Calculated properties

We ran r²SCAN+rVV10 on Cs3SnCl7 in P4/mbm and found that its formation energy is -1.93 eV/atom.

When LiAg2VSe4 in I-42m is calculated with r²SCAN+rVV10, the formation energy is -0.57 eV/atom.

We ran DFT (r2SCAN) on ThIrBC in P4/nmm and found that its formation energy is -0.74 eV/atom.

When C4H4N6 in Fdd2 is calculated with r²SCAN+rVV10, the formation energy is 0.28 eV/atom.

We ran DFT (r2SCAN) on Hf3Zr3GaSb2 in P-62m and found that its formation energy is -0.70 eV/atom.

When Hf3TiC2Sb2 in P3m1 is calculated with DFT (r2SCAN), the formation energy is -0.81 eV/atom.

We ran DFT (r2SCAN) on HfTi2Sn in Cmcm and found that its formation energy is -0.34 eV/atom.

When ThHBr2 in R3m is calculated with r²SCAN+rVV10, the formation energy is -1.39 eV/atom.